Computed values

At the transition-state theory on HSE06-D3(BJ)//r2SCAN+rVV10 level, the reaction O-GaMe2* + OH → O-GaMe(CH2)* + H2O (hydrogen abstraction by a radical; following O-H* + GaMe3 → O-GaMe2* + CH4; the grafted Ga is bonded to one O and one OH of the surface) on α-cristobalite SiO2(101) with 4.9 single silanols per nm² (1.63 nm² cell) (remark: not checked against measurements; a lower path may exist; depends by tenths of an eV on whether the radical is hydrogen-bonded; depends on whether the radical takes a hydrogen bond; the saddle may be that of another motion) shows a log10 of the rate constant of crossing the barrier in s⁻¹ (from the adsorbed state, 100 °C) of 9.7, a log10 of the rate constant of crossing the barrier in s⁻¹ (from the adsorbed state, 200 °C) of 10.6, a log10 of the rate constant of crossing the barrier in s⁻¹ (from the adsorbed state, 300 °C) of 11.2 and a log10 of the rate constant of crossing the barrier in s⁻¹ (from the adsorbed state, 400 °C) of 11.7. At the transition-state theory on r2SCAN+rVV10 level, the reaction Si-H* + Ta(NtBu)(NEt2)3 → Si-Ta(NtBu)(NEt2)2* + HNEt2 (ligand exchange on a hydrogen-ended surface) on H/Si(100)-(2×1) with one H at each end of every dimer (1.18 nm² cell) (remark: not checked against measurements; crowded by its periodic images; the products lie above the transition state) shows a log10 of the rate constant of crossing the barrier in s⁻¹ (from the adsorbed state, 100 °C) of 3.0, a log10 of the rate constant of crossing the barrier in s⁻¹ (from the adsorbed state, 200 °C) of 5.1, a log10 of the rate constant of crossing the barrier in s⁻¹ (from the adsorbed state, 300 °C) of 6.5 and a log10 of the rate constant of crossing the barrier in s⁻¹ (from the adsorbed state, 400 °C) of 7.4. According to transition-state theory on HSE06-D3(BJ)//r2SCAN+rVV10, the etch step (*Si)GeCl3 + Cl(g) → *Si• + GeCl4(g) (Cl• breaking the last Ge-Si back bond, from the Ge side; once the site has reacted with 2 Cl2) on (100)-(2×1) Si0.5Ge0.5 with one Cl on each dimer atom (at a site where one Ge atom starts bonded to Cl at 2.17, Cl at 2.18, Cl at 2.19, Si at 2.53 Å, 1.22 nm² cell) (remark: this method missed its lab check on barriers; a lower path may exist; includes the strain of a crowded layer; one random arrangement of the alloy; semilocal DFT tends to lower or remove radicals' barriers) has a log10 of the rate constant of crossing the barrier in s⁻¹ (from the adsorbed state, 25 °C) of 2.8, a log10 of the rate constant of crossing the barrier in s⁻¹ (from the adsorbed state, 250 °C) of 6.9 and a log10 of the rate constant of crossing the barrier in s⁻¹ (from the adsorbed state, 600 °C) of 9.1. According to transition-state theory on rev-vdW-DF2//r2SCAN+rVV10, the reaction N-InMe(NH2)* + NH3 → N-In(NH2)2* + CH4 (co-reactant's ligand exchange; following N-H* + InMe3 → N-InMe2* + CH4 and then N-InMe2* + NH3 → N-InMe(NH2)* + CH4; the grafted In is bonded to one N and two NH2 of the surface) on NH2/NH-terminated β-Si3N4(0001) (6.0 and 6.0 nm⁻², respectively) (1.50 nm² cell) (remark: r2SCAN+rVV10 missed its lab check on barriers) has a log10 of the rate constant of crossing the barrier in s⁻¹ (from the adsorbed state, 300 °C) of 0.0 and a log10 of the rate constant of crossing the barrier in s⁻¹ (from the adsorbed state, 400 °C) of 1.8. At the transition-state theory on rev-vdW-DF2//r2SCAN+rVV10 level, the reaction O-H* + (O)2SiH(NMe2)* → (O)3SiH* + HNMe2 (later ligand exchange; following O-H* + SiH(NMe2)3 → O-SiH(NMe2)2* + HNMe2 and then O-H* + O-SiH(NMe2)2* → (O)2SiH(NMe2)* + HNMe2; the grafted Si is bonded to two O of the surface) on hydroxylated α-Al2O3(0001) with 15.3 bridging OH per nm² (1.37 nm² cell) (remark: r2SCAN+rVV10 missed its lab check on barriers; a higher saddle may lie on the way) shows a log10 of the rate constant of crossing the barrier in s⁻¹ (100 °C) of 2.7, a log10 of the rate constant of crossing the barrier in s⁻¹ (200 °C) of 4.7, a log10 of the rate constant of crossing the barrier in s⁻¹ (300 °C) of 6.1 and a log10 of the rate constant of crossing the barrier in s⁻¹ (400 °C) of 7.0. At the transition-state theory on rev-vdW-DF2//r2SCAN+rVV10 level, the reaction I* + H* → HI(g) (recombinative desorption) at the two atoms of one dimer (Ge-I and Sn-H) on otherwise H-terminated Ge(001)-(2×1) (2.56 nm² cell) (remark: r2SCAN+rVV10 missed its lab check on barriers; the products lie above the transition state) shows a log10 of the rate constant of crossing the barrier in s⁻¹ (300 °C) of 2.4, a log10 of the rate constant of crossing the barrier in s⁻¹ (400 °C) of 4.1 and a log10 of the rate constant of crossing the barrier in s⁻¹ (500 °C) of 5.3. According to transition-state theory on r2SCAN+rVV10, the etch step (*Ge)2(*GeH)Ge(OH) + HF(g) + HF(g) → (*Ge)2GeF(OH) + *GeH2 + HF(g) (HF breaking the Ge-Ge dimer bond, with a second HF as the proton's relay) on (OH + H)/Ge(100)-(2×1) (one pair on each dimer, every OH on the same side of the row) (at the Ge that starts bonded to O at 1.80, Ge at 2.44, Ge at 2.45 and Ge at 2.51 Å, whose 2.51 Å bond breaks, 1.28 nm² cell) (remark: this method missed its lab check on barriers; the relay never takes the proton) has a log10 of the rate constant of crossing the barrier in s⁻¹ (from the adsorbed state, 25 °C) of -15.0, a log10 of the rate constant of crossing the barrier in s⁻¹ (from the adsorbed state, 250 °C) of -2.6 and a log10 of the rate constant of crossing the barrier in s⁻¹ (from the adsorbed state, 600 °C) of 4.1. At the transition-state theory on rev-vdW-DF2//r2SCAN+rVV10 level, the ligand transfer F* + Ga(NMe2)3 → NMe2* + GaF(NMe2)2, which hands NMe2 to a top Zn atom (originally bonded to 4 F and 1 O) on fluorinated wurtzite ZnO (10-10) surface with an F coverage of 11.9 nm⁻² (1.34 nm² cell) (remark: r2SCAN+rVV10 missed its lab check on barriers; a higher saddle may lie on the way; its electronic state is in doubt; the path was followed in a higher electronic state; the surface is metastable, as it has a lower form) shows a log10 of the rate constant of crossing the barrier in s⁻¹ (from the adsorbed state, 150 °C) of -5.0, a log10 of the rate constant of crossing the barrier in s⁻¹ (from the adsorbed state, 250 °C) of -1.4 and a log10 of the rate constant of crossing the barrier in s⁻¹ (from the adsorbed state, 350 °C) of 0.9.